First-principles data

Ag₂Mn₃Cl₈ in R-3m, #166 by r²SCAN+U shifted to the HSE06 gap -> refractive index at 589 nm (across c) 1.86, refractive index at 589 nm (along c) 1.88